Computed values

Formula, Symmetry, System, Method, Remark, Result
Li2Ga2Se3Te, R3m, on the lattice of In2Ga2Se3Te, PBE+D3(BJ), -, nearest-neighbor distance averaged over all atoms 2.644 angstrom; mean distance between the lithium site and the 4 closest atoms 2.696 angstrom
AsFIn2, P4/nmm, -, PBEsol, -, lattice parameter a 3.903 angstrom; c-axis lattice parameter 11.40 angstrom; ρ_calc 6.185 g/cm3; nearest-neighbor distance averaged over all atoms 2.599 angstrom
Rb2Se5, P212121, on the lattice of Cs2Se5, PBEsol+D3(BJ), -, effective mass of electrons 1.77 m_e
ordered TiSe1.5Te0.5, P-3m1, keeping the Hf2Se3Te lattice, PBE+D3(BJ), doubtful, DOS within ~0.4 eV of EF 0.419 states/eV per atom
AlFeLa2O6, R-3, (0001) in-plane biaxial strain of +1.5%, r2SCAN+rVV10, not the ground state, net spin moment 0.5 μB per atom
CuNiPdSn, F-43m, -, PBE, -, ρ_calc 9.759 g/cm3; nearest-neighbor distance averaged over all atoms 2.677 angstrom; lattice parameter a 6.183 angstrom; mean distance between the tin site and the 8 closest atoms 2.677 angstrom
Fe2Pd3Pt3, P4mm, (001) in-plane biaxial strain of +1.6%, PBEsol, -, lattice parameter a 3.901 angstrom; c-axis lattice parameter 7.525 angstrom; ρ_calc 14.73 g/cm3; nearest-neighbor distance averaged over all atoms 2.703 angstrom; shortest bond length from Pd to its first coordination sphere 2.699 angstrom; longest Pd–X distance (X = first-shell neighbor) 2.759 angstrom
O5TaV, P2/m, -, WC, -, calculated band-gap energy 0.8 eV